Q: What does r2SCAN+rVV10//rev-vdW-DF2 give for the reaction Ru(chd)(CO)3* + O* → Ru(CO)3* + cyclo[CH(O)CH2CH2CHCHCH]* on Ru(10-11) (chd: 1,3-cyclohexadiene) (remark: the same calculation in rev-vdW-DF2 missed its lab check; only an estimate, as no saddle converged)?
A: The energy barrier measured from the isolated adsorbed reactants is 2.30 eV.

Task: estimate the r2SCAN result for an O atom (bonded to 3 In; 2.57 Å from the defect) at an O vacancy holding two H (charge +2; as one H on metal and a hydroxyl; the missing O was bonded to 2 In and 2 Ga; nearest metals Ga at 1.8 Å, In at 2.4 Å, Ga at 2.4 Å, In at 2.4 Å and Ga at 3.4 Å) in amorphous In-Ga oxide (In:Ga = 3:1) (remark: such values missed their lab check; a learned potential made the glass).
Answer: electric quadrupole coupling constant C_Q of the O-17 nucleus 4.60 MHz and EFG asymmetry parameter η 0.44

Task: estimate the HSE06 ΔSCF on r2SCAN+rVV10 geometries result for an N atom (in C8H26N4Sn; bonded to 2 C and Sn) of reacted Sn(NMe2)4 (turned into C8H26N4Sn (with H2 from the slab, on Ge)) on Si0.5Ge0.5(100) slab with one Si-bound OH and one Ge-bound H per dimer, alternating between the two sides of the row (adsorbate coverage of 0.82 per nm²) (remark: not checked against measurements; one random arrangement of the alloy; other products may be lower).
Answer: shift in N 1s binding energy from that of N bonded to 2 C and Sn in tetrakis(dimethylamido)tin(IV) vapour -0.97 eV

Task: estimate the r2SCAN+rVV10 + harmonic transition-state theory on rescaled r2SCAN geometries and vibrations result for interstitial O diffusion in NbSi2 (P6222) (direction of maximum diffusivity, which lies in the (001) plane) (remark: not checked against measurements; reaching this path from the most stable site may cost more).
Answer: base-10 logarithm of the diffusivity D (m²/s) at 100 °C -14.4, base-10 logarithm of the diffusivity D (m²/s) at 400 °C -11.1, base-10 logarithm of the diffusivity D (m²/s) at 800 °C -9.5, activation energy for diffusion from the Arrhenius slope at 400 °C 0.56 eV and log₁₀ of the diffusivity prefactor in m²/s at 400 °C -6.9

Task: estimate the rev-vdW-DF2 result for the reaction H2* + Br* → HBr* + H* on Mo(321) precovered with 7.2 Br per nm² (in-plane cell area 1.11 nm²) (remark: this method missed its lab check on clean surfaces' barriers; the barrier may be too high, as the path starts above the reactants' lowest state; the layer rearranges into a higher form than its reference, and a lower one may exist; only an estimate, as no saddle converged).
Answer: energy barrier measured from the isolated adsorbed reactants 2.55 eV and reverse barrier height, Eb,rev, from products at infinite separation on the surface 1.72 eV

Task: estimate the r2SCAN result for a Ga atom (bonded to 5 O; 3.83 Å from the defect) at interstitial H (charge -1; as a hydroxyl; nearest metals Zn at 2.5 Å, Ga at 2.5 Å, Zn at 2.6 Å, Ga at 2.8 Å and Ga at 3.0 Å) in amorphous Ga-Zn-O with Ga:Zn = 5:1 (remark: not checked against measurements; a learned potential made the glass; metals trap two of the electrons; without the cell's charged background, about 0.2 eV higher per unit of positive charge; with the core hole its sign may differ).
Answer: Ga 1s XPS binding energy shift (initial-state approximation) referenced to the mean of all Ga sites in the defect-free film -0.39 eV and defect-induced initial-state shift in the Ga 1s binding energy of the same atom 0.01 eV

Task: estimate the rev-vdW-DF2 result for an ordered monolayer of the thiol C12H23F3S (R-SH → RS* + H*, R = 12,12,12-trifluorododecyl, H* on a surface anion) on bare GaN(10-10) surface (grafting density 2.43 molecules/nm², 2 per simulation cell).
Answer: total number of gauche linkages in the tails 0 per cell, mean number of surface anchoring bonds 1.5 per molecule and average length of the bonds between the molecule's sulfur and surface gallium 2.42 Å

Q: What does r2SCAN give for an O atom (bonded to 2 Ga and 1 Zn; 2.93 Å from the defect) at an O vacancy (charge +2; the missing O was bonded to 2 Ga and 1 Zn; nearest metals Zn at 2.1 Å, Ga at 2.3 Å, Ga at 2.9 Å, Ga at 3.0 Å and Zn at 3.7 Å) in amorphous InGaZnO_x (In/Ga/Zn molar ratio 1/2/1) (remark: such values missed their lab check; a learned potential made the glass)?
A: The electric quadrupole coupling constant C_Q of the O-17 nucleus is 5.14 MHz and the EFG asymmetry parameter η is 0.52.

Q: What does PBEsol give for the band of the symmetric Si-C stretch of CH3 bonded to Si (one mode per cell) at the reacting site after the step SiMe3(NMe2) → SiMe3* + NMe2* on bare Au(111) (1.2 nm² cell) (remark: not checked against measurements; the real surface's full reconstruction is left out; the product may have lower forms)?
A: The out-of-plane IR intensity per cell is 11 km/mol.

Q: What does harmonic transition-state theory on optB88-vdW//rev-vdW-DF2 give for the reaction Rh(acac)(CO)2* + O* → Rh(acac)(CO)* + CO2* on Rh(100) (acac: acetylacetonate) (remark: the same calculation in rev-vdW-DF2 missed its lab check on barriers)?
A: The log10 k_fwd (s⁻¹ per site, unit coverages) at 200 °C is -3.5, the log10 k_fwd (s⁻¹ per site, unit coverages) at 300 °C is -0.5, the log10 k_fwd (s⁻¹ per site, unit coverages) at 400 °C is 1.7 and the log10 of the reverse rate coefficient in s⁻¹ per surface site at 300 °C, for unit coverages of the reacting species is 5.9.

Task: estimate the r2SCAN result for CuPd (100) (Pm-3m) (complementary Cu and Pd terminations from cleaving a 1.49 Å interplanar gap, 17.9 Å slab, geometry optimized with 1×1 periodicity).
Answer: E_vac − EF (on the side cut with Cu outermost) 4.60 eV and E_vac − EF (on the side cut with Pd outermost) 4.70 eV

Q: What does PBEsol give for a periodic (110) heterostructure of alternating SrTiO3 and SrZrO3 perovskite layers (layer thicknesses of 3 and 1 cation planes, no external stress, P21 phase, pseudocubic a ≤ b) (remark: not checked against measurements; omits the quantum motion that keeps real SrTiO3 non-polar)?
A: The average polar displacement of Ti along a is 0.000 Å, the mean Ti polar displacement along the b axis is 0.000 Å and the polar displacement parallel to c averaged over titanium sites is 0.140 Å.

Task: estimate the r2SCAN result for N on P's site next to Te on P's site in zinc-blende GaP (F-43m) (charge +1) (remark: such values missed their lab check, which had only other elements; one k-point can split like atoms by about 0.3 eV).
Answer: Ga 2p XPS binding energy shift from the pristine host (initial-state approximation, one atom 4.9 Å away from the defect center) 0.38 eV, initial-state P 2p BE shift vs. the perfect crystal (avg. of 4 atoms, 5.0 Å from defect center) 0.21 eV and P 2p XPS binding energy shift from the pristine host (initial-state approximation, one atom 5.7 Å away from the defect center) 0.19 eV

Q: What does r2SCAN give for an O atom (bonded to 1 In and 2 Ga; 3.41 Å from the defect) at interstitial H (charge -1; as a hydroxyl; nearest metals Ga at 2.4 Å, In at 2.5 Å, Ga at 2.7 Å, Zn at 2.7 Å and In at 2.7 Å) in amorphous InGaZnO_x (In/Ga/Zn molar ratio 2/1/1) (remark: such values missed their lab check; a learned potential made the glass; metals trap two of the electrons, and in HSE06 such forms are almost never as stable as charge +1; includes a lasting rearrangement of the glass)?
A: The electric quadrupole coupling constant C_Q of the O-17 nucleus is -4.02 MHz and the EFG asymmetry parameter η is 0.46.

Task: estimate the rev-vdW-DF2 on r2SCAN+rVV10 geometries result for Zr adatom on a free-standing 1T-TiS2 monolayer with a nearest-neighbour S divacancy across the layer, one vacancy in the top and one in the bottom face (remark: the same calculation in r2SCAN+rVV10 missed its lab check; the empty opening is metastable; at its deepest site the atom has taken the place of one Ti, which it pushed off; a lower state that displaces an atom of the sheet isn't counted).
Answer: binding strength at the deepest site, measured from the isolated atom (positive if bound) 7.33 eV and relative energy of the deepest site (zero: adatom on pristine sheet) -0.43 eV

Task: estimate the LC-ωPBE-D3(BJ)/SMD//B3LYP-D4 result for Si–N bond cleavage in Si(OH)3-N(CH3)SiH3 (a cluster model of SiCN) by F⁻ in aqueous solution (3 additional explicit water molecules, 1 M etchant, associative mechanism) (remark: this method missed its lab check).
Answer: Gibbs free energy of association of the separated reactants into the reactant complex at 25 °C 21.9 kJ mol⁻¹, first transition-state free energy referenced to the reactants at infinite separation (silicon–fluorine bond formation, 25 °C) 57.8 kJ mol⁻¹, Gibbs free energy of the first intermediate (adduct) relative to the separated reactants at 25 °C 42.4 kJ mol⁻¹, free energy of the hydrogen-transfer transition state TS2 with respect to the isolated reactants at 25 °C 66.4 kJ mol⁻¹, G_rel of intermediate 2 (adduct, 25 °C, reference: reactants at infinite separation) 53.9 kJ mol⁻¹ and G(TS3, H transfer) − G(isolated reactants) at 25 °C 57.7 kJ mol⁻¹

Task: estimate the r2SCAN result for GaAs (F-43m) with 6.25% of the Ga atoms replaced by Ca (1.4×10²¹ cm⁻³) (neutral dopants on a regular lattice, r2SCAN cell of the dopant-free crystal, SOC off) (remark: the same calculation in HSE06 missed its lab check).
Answer: calculated energy gap change of the dopant-free host with an equal number of holes in a homogeneous neutralizing background 0.012 eV, blue shift of the absorption edge of the undoped host at the same hole concentration in jellium 0.650 eV, Drude effective mass of the pure host with as many valence-band holes on a homogeneous negative background 0.439 m₀ and unscreened ħω_p (undoped host, same hole concentration in jellium) 2.08 eV

Task: estimate the r2SCAN result for an O atom (bonded to 1 Ga and 3 Zn; 3.28 Å from the defect) at an O vacancy holding one H (charge -1; as H on metal; the missing O was bonded to 2 Ga and 2 Zn; nearest metals Zn at 1.8 Å, Zn at 2.2 Å, Ga at 2.7 Å, Ga at 3.1 Å and Ga at 3.4 Å) in amorphous InGaZnO_x (In/Ga/Zn molar ratio 1/3/6) (remark: not checked against measurements; a learned potential made the glass; it may ionize in a larger cell; metals trap two of the electrons, and in HSE06 such forms are almost never as stable as charge +1; without the cell's charged background, about 0.2 eV higher per unit of positive charge; with the core hole its sign may differ).
Answer: O 1s XPS binding energy shift (initial-state approximation) referenced to the mean of all O sites in the defect-free film 0.19 eV and defect-induced initial-state shift in the O 1s binding energy of the same atom 0.08 eV

Task: estimate the HSE06 ΔSCF on r2SCAN geometries result for a Zn atom (neighbours O at 1.92, 1.94 and 2.01 Å; H at 1.70 Å; nearest metal Zn at 2.70 Å; 1.7 Å from the defect) at an O vacancy holding one H (charge +1; as H on metal; the missing O was bonded to 2 In and 2 Zn; nearest metals Zn at 1.9 Å, Zn at 2.2 Å, In at 2.4 Å, In at 2.4 Å and Zn at 3.1 Å) in amorphous In-Zn-O with In:Zn = 1:3 (remark: not checked against measurements; a learned potential made the glass; without the cell's charged background, about 0.2 eV higher per unit of positive charge).
Answer: core-electron binding energy shift ΔCEBE of Zn 2p from the Zn mean in the defect-free film 0.61 eV

Q: What does DD-PBE0 on HSE06 geometries give for a Cd substitutional on Ga in monoclinic Ga2O3 (charge +1, spin 1, on the Ga site with 6 O at a mean 2.00 Å, about Cs symmetry, nucleus: Cd with 6 O at 2.06 to 2.20 Å, part of the defect, 2.17 Å from the atom with the most spin)?
A: The local spin population from Voronoi analysis is 0.184 electrons.

Task: estimate the transition-state theory on HSE06-D3(BJ)//r2SCAN+rVV10 with a ωB97M-V cluster correction result for the etch step (*Ge)GeCl3 + Br(g) → *Ge• + GeBrCl3(g) (Br• breaking the last Ge-Ge back bond; once the site has reacted with 2 Cl2) on Ge(100)-(2×1), with one Cl on each dimer atom (1.28 nm² cell) (remark: r2SCAN+rVV10 missed its lab check on barriers; includes the strain of a crowded layer; semilocal DFT tends to lower or remove radicals' barriers; without the halogen atom's spin-orbit coupling).
Answer: log10 of the pseudo-first-order rate constant in s⁻¹ per free site, from the gas at 1 Torr and 25 °C -3.4, log10 of the pseudo-first-order rate constant in s⁻¹ per free site, from the gas at 1 Torr and 250 °C -0.2 and log10 of the pseudo-first-order rate constant in s⁻¹ per free site, from the gas at 1 Torr and 600 °C 1.6

Q: What does PBEsol ΔSCF on r2SCAN+rVV10 geometries give for an N atom (in C6H16N2Zr; bonded to 2 C and Zr; one of 2 alike) of the adsorbed product of the step O-H* + O-Zr(NEtMe)3* → (O)2Zr(NEtMe)2* + HNEtMe (earlier: Zr(NEtMe)4 binds at O-H and loses NEtMe as HNEtMe) on OH-terminated amorphous SiO2 (4.1 OH nm⁻²) (adsorbate coverage of 0.69 per nm²) (remark: not checked against measurements; one small patch, and a learned potential made the glass; the surface is metastable, as it has a lower form; the product may have lower forms)?
A: The N 1s photoemission binding-energy shift ΔEb from the N site bonded to 2 C and Zr in an isolated TEMAZr molecule is 0.59 eV.

Q: What does r2SCAN-D4//ωB97X-D3(BJ) give for the abstraction reaction Pt(CH3)2(CO)2 + CH3 → Pt(CH2)(CH3)(CO)2 + CH4 in the gas phase (remark: the same calculation in ωB97M-V missed its lab check on activation energies)?
A: The enthalpy barrier at 298 K with respect to the free reactants on the doublet potential energy surface is 28.5 kJ mol⁻¹.

Q: What does HSE06 give for an Ir substitutional on Ga in InGaZnO4 (P2/m) (Ga and Zn ordered in rows, charge 0, spin 1, about Cs symmetry, nucleus: Ga with 5 O at 1.91 to 2.04 Å, 3.12 Å from the atom with the most spin) (remark: the isotropic part lacks core polarization)?
A: The smallest-magnitude principal value of the ⁶⁹Ga hyperfine tensor is -13.7 MHz, the intermediate-magnitude principal value of the ⁶⁹Ga hyperfine tensor is -14.8 MHz and the principal value of A(⁶⁹Ga) with the greatest magnitude is -14.9 MHz.